Calculated properties

With r2SCAN, we obtain for a neutral Si-on-Hf antisite in HfSiC2 (space group R3m) (28-atom cell) an average displacement of first-nearest-neighbor atoms away from the defect site of -0.181 Å and a largest atomic shift in the host crystal of 0.218 Å.

With PBE, we obtain for a neutral O vacancy (site 3 of 6) in MgZn5O6 (space group P3m1) (36-atom cell) an average displacement of first-nearest-neighbor atoms away from the defect site of -0.073 Å and a largest atomic shift in the host crystal of 0.310 Å.

Calculations on W(Mo) (q = 0) in hexagonal MoW2N3 (space group P-6m2, No. 187) (24 atoms per supercell) with PBEsol yield an average displacement of first-nearest-neighbor atoms away from the defect site of -0.016 Å and a largest atomic shift in the host crystal of 0.098 Å.

With r2SCAN, we obtain for Vac(Hf) (q = 0) in orthorhombic Hf2SrBaO6 (space group Cmmm, No. 65) (30 atoms per supercell) an average displacement of first-nearest-neighbor atoms away from the defect site of 0.113 Å and a largest atomic shift in the host crystal of 0.495 Å.

With PBEsol, we obtain for Vac(Si) (q = 0) in orthorhombic Ni2Sr2SiGe (space group Pmm2, No. 25) (24 atoms per supercell) an average displacement of first-nearest-neighbor atoms away from the defect site of 0.267 Å and a largest atomic shift in the host crystal of 0.298 Å.

Calculations on a neutral S-on-Se antisite in In2SeS (space group P-3m1) (under -1.5% of biaxial strain in the (0001) plane, 32-atom cell) with PBE+D3(BJ) yield an average displacement of first-nearest-neighbor atoms away from the defect site of -0.026 Å and a largest atomic shift in the host crystal of 0.028 Å.

Calculations on a neutral Na vacancy in NaSi2 (space group P4132) (24-atom cell) with r2SCAN yield an average displacement of first-nearest-neighbor atoms away from the defect site of -0.012 Å and a largest atomic shift in the host crystal of 0.116 Å.

Calculations on Vac(H) (q = 0) in cubic MnKCsH6 (space group F-43m, No. 216) (36 atoms per supercell) with PBEsol yield an average displacement of first-nearest-neighbor atoms away from the defect site of 0.197 Å and a largest atomic shift in the host crystal of 0.274 Å.

Calculations on Vac(Ti) (q = 0) (next to 4 C and 2 N) in tetragonal Ti2CN (space group P4/mmm, No. 123) (32 atoms per supercell) with PBEsol yield an average displacement of first-nearest-neighbor atoms away from the defect site of 0.049 Å and a largest atomic shift in the host crystal of 0.072 Å.

With PBEsol, we obtain for Vac(Zn) (q = 0) in spinel NbZnLiO4 (28 atoms per supercell) an average displacement of first-nearest-neighbor atoms away from the defect site of 0.098 Å and a largest atomic shift in the host crystal of 0.164 Å.

Calculations on Vac(Cs) (q = 0) in triclinic CsSb2S4 (space group P-1, No. 2) (28 atoms per supercell) with PBE yield an average displacement of first-nearest-neighbor atoms away from the defect site of 0.065 Å and a largest atomic shift in the host crystal of 0.671 Å.

Calculations on Vac(Si) (q = 0) (site 4 of 4) in monoclinic Ti2SiGe (space group Pm, No. 6) (32 atoms per supercell) with PBEsol yield an average displacement of first-nearest-neighbor atoms away from the defect site of -0.029 Å and a largest atomic shift in the host crystal of 0.141 Å.

Calculations on a neutral B vacancy in AlBSb2 (space group R3m) (28-atom cell) with r2SCAN yield an average displacement of first-nearest-neighbor atoms away from the defect site of -0.193 Å and a largest atomic shift in the host crystal of 1.583 Å.

With r2SCAN, we obtain for a neutral Be vacancy (site 3 of 3) in Cd3Be3S5Se (space group P3m1) (36-atom cell) an average displacement of first-nearest-neighbor atoms away from the defect site of 0.309 Å and a largest atomic shift in the host crystal of 0.389 Å.

Calculations on Vac(Pt) (q = 0) (site 2 of 3) in tetragonal AlPt3 (space group P4/mbm, No. 127) (32 atoms per supercell) with PBEsol yield an average displacement of first-nearest-neighbor atoms away from the defect site of -0.043 Å and a largest atomic shift in the host crystal of 0.058 Å.

Calculations on Vac(Al) (q = 0) (next to 3 As and 1 Sb) in monoclinic Al3GaAs2SbP (space group Pm, No. 6) (32 atoms per supercell) with PBEsol yield an average displacement of first-nearest-neighbor atoms away from the defect site of -0.329 Å and a largest atomic shift in the host crystal of 0.857 Å.